* one Na atom on free-standing pristine monolayer h-BN, at 2% biaxial tension: HSE06+rVV10 on r2SCAN+rVV10 geometries (remark: not checked against measurements) through-plane migration barrier across the sheet from the landing site 9.47 eV
* a-In–Ga–Zn–O with cation ratio In:Ga:Zn = 3:2:1, O atom (bonded to 1 In and 2 Ga; 2.70 Å from the defect) at an O vacancy (charge 0; the missing O was bonded to 2 In and 2 Ga; nearest metals In at 1.9 Å, Ga at 2.2 Å, In at 2.3 Å, Ga at 2.4 Å and In at 2.9 Å): LAK on r2SCAN geometries (remark: such values missed their lab check; a learned potential made the glass; the sign means little, as η is near 1) NQCC C_Q for ¹⁷O -4.59 MHz